Ba2Ca7 (P-31m, No. 162), (10-10) face, 11.9 Å thin film by DFT (r2SCAN) => calculated band gap 0.00 eV
BaIrRhSi2 (I-4m2, No. 119), (100) face, 4.1 Å thin film by SevenNet-l3i5 (machine-learned potential) => surface energy 1.10 J/m²
Ta3Nb5As3P5 (P1, No. 1), Ge-for-P substitution (GeP) (next to 6 Nb), sublattice concentration 1/10 by DFT (r2SCAN) => substitution energy 1.86 eV
Cs2ThI6 (Fm-3m, No. 225), (111) face, 6.9 Å thin film by MVS => ionization potential 6.56 eV
PtZn3 (Pmmn), Co substituting for Pt, 1 in 8 by r2SCAN+rVV10 => density of states within about 0.4 eV of the Fermi level 0.294 states/eV per atom
Cs4RhO4 (C2/m, No. 12) by DFT-PBEsol (remark: doubtful) => mean electron mass 2.86 electron masses
Ti5Pt3Ni2Ge5 (C2), In substituting for Ge (site 1 of 3), 1 in 10 by DFT-PBEsol => substitution energy 1.52 eV
Co3CuAl2 (P4mm, No. 99) by hybrid DFT (HSE06) => net moment 0.77 μB per atom